Calculated properties

According to r2SCAN, a Zn atom (with a share of the trapped electrons; neighbours O at 1.99, 2.03 and 2.15 Å; nearest metal Zn at 2.41 Å; 2.61 Å from the defect) at interstitial H (charge -1; as a hydroxyl; nearest metals Zn at 2.6 Å, Zn at 2.6 Å, Zn at 2.6 Å, Ga at 2.6 Å and Zn at 2.8 Å) in non-crystalline In–Ga–Zn oxide with [In]:[Ga]:[Zn] = 1:3:6 (remark: not checked against measurements; a learned potential made the glass; it may ionize in a larger cell; metals trap two of the electrons, and in HSE06 such forms are almost never as stable as charge +1; includes a lasting rearrangement of the glass; without the cell's charged background, about 0.2 eV higher per unit of positive charge; with the core hole its sign may differ) has a Zn 1s binding energy shift without final-state effects, relative to the Zn average in the defect-free film of 0.81 eV and an initial-state zinc 1s core-electron binding energy minus that of the same atom without the defect of 0.68 eV. According to r2SCAN, a Zn atom (bonded to 4 O; 3.93 Å from the defect) at an O vacancy with one H 2.4 Å away (charge -1; as H on metal; the missing O was bonded to 1 Ga and 3 Zn; the metals nearest to the vacant site are Zn at 1.6 Å, Ga at 1.8 Å, Zn at 2.0 Å, Zn at 2.5 Å and Zn at 3.5 Å) in amorphous gallium zinc oxide with an atomic Ga:Zn ratio of 1:2 (remark: not checked against measurements; a learned potential made the glass; metals trap two of the electrons, and in HSE06 such forms are almost never as stable as charge +1; without the cell's charged background, about 0.2 eV higher per unit of positive charge; with the core hole its sign may differ) has a Zn 1s binding energy shift without final-state effects, relative to the Zn average in the defect-free film of 0.32 eV and an initial-state zinc 1s core-electron binding energy minus that of the same atom without the defect of -0.18 eV. At the r2SCAN level, a Zn atom (bonded to 4 O; 2.57 Å from the defect) at interstitial H (charge -1; as a hydroxyl; nearest metals Zn at 2.3 Å, Zn at 2.3 Å, Zn at 2.4 Å, Zn at 2.6 Å and Zn at 2.9 Å) in amorphous gallium zinc oxide with an atomic Ga:Zn ratio of 1:5 (remark: not checked against measurements; a learned potential made the glass; it may ionize in a larger cell; metals trap two of the electrons, and in HSE06 such forms are almost never as stable as charge +1; includes a lasting rearrangement of the glass; without the cell's charged background, about 0.2 eV higher per unit of positive charge; with the core hole its sign may differ) shows a Zn 1s binding energy shift without final-state effects, relative to the Zn average in the defect-free film of 0.00 eV and an initial-state zinc 1s core-electron binding energy minus that of the same atom without the defect of -0.03 eV. According to r2SCAN, a Zn atom (bonded to 4 O; 3.98 Å from the defect) at an O vacancy (charge +2; the missing O was bonded to 4 Zn; nearest metals Zn at 2.0 Å, Zn at 2.1 Å, Zn at 2.3 Å, Zn at 2.5 Å and Zn at 3.3 Å) in amorphous In-Zn oxide (In:Zn = 1:5) (remark: not checked against measurements; a learned potential made the glass; includes a lasting rearrangement of the glass; without the cell's charged background, about 0.2 eV higher per unit of positive charge; with the core hole its sign may differ) has a Zn 1s binding energy shift without final-state effects, relative to the Zn average in the defect-free film of -0.12 eV and an initial-state zinc 1s core-electron binding energy minus that of the same atom without the defect of 0.10 eV. At the r2SCAN level, a Zn atom (bonded to 4 O; 3.11 Å from the defect) at interstitial H (charge -1; as H on metal; nearest metals In at 1.9 Å, In at 2.0 Å, Zn at 2.8 Å, In at 2.9 Å and Zn at 3.1 Å) in amorphous In-Zn oxide (In:Zn = 1:2) (remark: not checked against measurements; a learned potential made the glass; usually not the lowest form at this charge; without the cell's charged background, about 0.2 eV higher per unit of positive charge; with the core hole its sign may differ) shows a Zn 1s binding energy shift without final-state effects, relative to the Zn average in the defect-free film of -0.15 eV and an initial-state zinc 1s core-electron binding energy minus that of the same atom without the defect of 0.05 eV.